{"formula": "Sr₅Ag", "sg": "C2/m, #12", "xc": "r²SCAN", "density of states at the Fermi level [per eV per atom]": 0.77, "γ_band [mJ/(mol K²)]": 10.80}
{"formula": "amorphous Si11Sb8Se81", "xc": "a learned potential", "remark": "the network and its density may be an artifact of the potential", "average coordination number": 2.310}
{"formula": "ScMn₄P₂", "sg": "P4₂/mnm, #136", "xc": "r²SCAN", "Weiss temperature θW [K]": -1540}
{"formula": "Ag2HgSiTeS3", "sg": "Cm", "xc": "r2SCAN+rVV10", "principal component of the electric field gradient at the mercury site [×10²¹ V/m²]": 20.7, "EFG asymmetry parameter η at the Hg site": 0.85, "absolute value of the nuclear quadrupole coupling constant of mercury [MHz]": 194, "max. NQR freq. (Hg) [MHz]": 108}
{"formula": "Ti₃FeRh₂Al₃", "sg": "P-62m, #189", "xc": "r2SCAN + spin-orbit coupling", "magnetocrystalline anisotropy constant [MJ/m³]": 0.017, "magnetocrystalline anisotropy energy [meV per magnetic atom]": 0.014}
{"formula": "scheelite-type calcium molybdate", "case": "native Mo interstitial, under the most favorable growth conditions for the defect", "xc": "r2SCAN with HSE06 band edges", "remark": "further charges may be stable", "energy of defect formation with the Fermi level at the gap centre [eV]": 0.62}
{"formula": "Pa₂ZrSe₆", "sg": "C2/m, #12", "xc": "r2SCAN+rVV10", "mean atoms-in-molecules (AIM) charge on Pa [e]": 2.10, "mean atoms-in-molecules (AIM) charge on Zr [e]": 2.04, "mean atoms-in-molecules (AIM) charge on Se [e]": -1.04}
{"formula": "NiPd6Zn", "sg": "P4/mmm", "xc": "r²SCAN", "intraband plasma frequency [eV]": 5.23, "root-mean-square Fermi velocity [×10⁵ m/s]": 4.02, "figure of merit ρ0λ [×10⁻¹⁶ Ω m²]": 8.82, "minimum plasma frequency [eV]": 5.13, "Drude plasma energy (maximum over directions) [eV]": 5.27, "resistivity × MFP along the best axis [×10⁻¹⁶ Ω m²]": 8.78}
{"formula": "CuB₂S₄O₁₆", "sg": "P-1, #2", "case": "temp. 300 K", "xc": "r²SCAN", "upper cut-off frequency enclosing 90% of the integrated spectral thermal conductivity κ(ω) [cm⁻¹]": 298}
{"formula": "Sc₅TiAl₄", "sg": "P4/mmm, #123", "xc": "r2SCAN + spin-orbit coupling", "magnetocrystalline anisotropy constant [MJ/m³]": 0.014, "magnetocrystalline anisotropy energy [meV per magnetic atom]": 0.017}
{"formula": "La₃Y₄Ag", "sg": "P4/mmm, #123", "xc": "r²SCAN", "principal component of the electric field gradient at the silver site [×10²¹ V/m²]": -0.57}
{"formula": "Ti₆PtZn", "sg": "Pm-3, #200", "xc": "r²SCAN", "remark": "With all its spins parallel, the crystal lies 5.3 meV per spin above this order in r2SCAN, which is far more than in the model. So its spins don't follow the model, and none of these values can be relied on", "Weiss temperature θW [K]": 131}